First-principles data

DFT-r2SCAN gives Sr2AgO3 (Immm, No. 71) a mean atoms-in-molecules (AIM) charge on Ag of 0.75 e, a mean atoms-in-molecules (AIM) charge on Sr of 1.57 e and a mean atoms-in-molecules (AIM) charge on O of -1.30 e.
r2SCAN with spin–orbit coupling gives ZrSe2 (P63mc, No. 186) a spin splitting ΔEVB of 0.00 meV and a conduction-band spin splitting Δc of 0.00 meV.
DFT-r2SCAN predicts that SrCoGa3 (P63/mmc, No. 194) has a mean atomic volume of 19.1 Å³/atom.
DFT-r2SCAN predicts that Sc6CoPt5 (Cmmm, No. 65) has a Sc 3d PDOS per atom integrated over occupied states of 1.8, an occupied Sc 3d band center relative to the Fermi level of -2.86 eV, a Co 3d PDOS per atom integrated over occupied states of 7.8, an occupied Co 3d band center relative to the Fermi level of -2.20 eV, a Pt 5d PDOS per atom integrated over occupied states of 9.0 and an occupied Pt 5d band center relative to the Fermi level of -3.90 eV.
DFT-HSE06 predicts that In2SnGeTe4 (P2/m, No. 10) has a computed Eg of 0.00 eV.
DFT-r2SCAN predicts that Na4PbCe3S8 (R-3m, No. 166) has a mean atoms-in-molecules (AIM) charge on Na of 0.87 e, a mean atoms-in-molecules (AIM) charge on Pb of 1.05 e, a mean atoms-in-molecules (AIM) charge on Ce of 1.94 e and a mean atoms-in-molecules (AIM) charge on S of -1.29 e.
DFT-r2SCAN gives Pt2CoAl (I4/mmm, No. 139) a site-projected magnetic moment of Pt of 0.16 μ_B, a site-projected magnetic moment of Co of 2.02 μ_B and a site-projected magnetic moment of Al of -0.04 μ_B.
DFT-r2SCAN gives K3NbO(AsO4)2 (Pnma, No. 62) a conduction-band effective mass of 2.20 mₑ.
r2SCAN+rVV10 gives Cs2AgCmI6 (Fm-3m, No. 225) a maximum local spin magnetic moment μ_spin within a sphere of 6.80 μ_B.
DFT-r2SCAN predicts that ScCu8Ga3 (P3m1, No. 156) has a mean atomic volume of 13.3 Å³/atom.
r2SCAN shifted to the HSE06 gap predicts that K2MgWO2(PO4)2 (P41212, No. 92) has a refractive index in the long-wavelength limit of 1.69, an electronic dielectric constant of 2.87, an index of refraction at 589 nm of 1.72, a birefringence Δn at long wavelengths of 0.026, a double refraction for 589 nm light of 0.028 and an Abbe number of 36.
r2SCAN+U gives AgCuPtO4 (Imma, No. 74) an unscreened plasma frequency of 1.50 eV, an rms Fermi velocity ⟨v_F²⟩^(1/2) of 1.96 ×10⁵ m/s, a ρλ of 44.9 ×10⁻¹⁶ Ω m², an ωp,min of 1.06 eV, a ħω_p (max) of 1.82 eV and a product of bulk resistivity and mean free path (ρ0λ) along the optimal axis of 32.1 ×10⁻¹⁶ Ω m².
DFT-r2SCAN predicts that LiBa2CuH6 (Fm-3m, No. 225) has a position of the highest-frequency peak in the hydrogen NQR spectrum of 0.0071 MHz.
DFT-r2SCAN predicts that Ca3ZnN (Pm-3m) has a bulk modulus B0 of 51 GPa.
DFT-r2SCAN gives FeCoGe4 (Cmmm, No. 65) a Fermi-level density of states of 0.20 per eV per atom.
DFT-r2SCAN predicts that Y2NiCu2 (C2/m, No. 12) has an E_form of -0.28 eV per atom.
DFT-r2SCAN gives Sc2Zn2In (P4/mbm, No. 127) an interband part of Im ε(ω) at a photon energy of 0.5 eV of 53, an interband part of Im ε(ω) at a photon energy of 0.75 eV of 30, an interband part of Im ε(ω) at a photon energy of 1 eV of 29, an interband part of Im ε(ω) at a photon energy of 1.25 eV of 26, an interband part of Im ε(ω) at a photon energy of 1.5 eV of 24 and an interband part of Im ε(ω) at a photon energy of 2 eV of 19.
DFT-r2SCAN predicts that La2PdPt3Sn2 (P3m1) has a Pt 5d PDOS per atom integrated over occupied states of 9.0, an occupied Pt 5d band center relative to the Fermi level of -3.32 eV, a Sn 5s PDOS per atom integrated over occupied states of 1.4, an occupied Sn 5s band center relative to the Fermi level of -8.06 eV, a Sn 5p PDOS per atom integrated over occupied states of 2.8 and an occupied Sn 5p band center relative to the Fermi level of -3.34 eV.
DFT-r2SCAN predicts that K2Cu3US5 (Cmcm, No. 63) has an occupied U 5f band center relative to the Fermi level of -1.10 eV, a S 3p PDOS per atom integrated over occupied states of 4.8 and an occupied S 3p band center relative to the Fermi level of -3.40 eV.
DFT-r2SCAN gives Sr2NiPt4Sn3 (P-4m2, No. 115) a Sr 4d partial density of states at the Fermi level per eV per Sr atom of 0.35, a Ni 3d partial density of states at the Fermi level per eV per Ni atom of 0.86, a Pt 5d partial density of states at the Fermi level per eV per Pt atom of 0.31, a Sn 5s partial density of states at the Fermi level per eV per Sn atom of 0.045 and a Sn 5p partial density of states at the Fermi level per eV per Sn atom of 0.51.
r2SCAN+U+rVV10 gives MnH2Cl4 (C2/m) an E(VB) − E(VB−1) in the spin channel of the valence-band maximum of 0.68 eV.
DFT-r2SCAN gives PrPtGa (Pnma, No. 62) a bulk modulus B0 of 107 GPa.
r2SCAN with spin–orbit coupling gives CaGa2Se2S2 (Cccm, No. 66) a spin splitting ΔEVB of 0.00 meV, a valence-band spin-splitting constant of 0.00 eV Å, a conduction-band spin splitting Δc of 0.00 meV and a CB spin-splitting coefficient α of 0.00 eV Å.
r2SCAN+U+rVV10 gives AgMnBr3 (C2/m, No. 12) a mean atomic volume of 26.5 Å³/atom.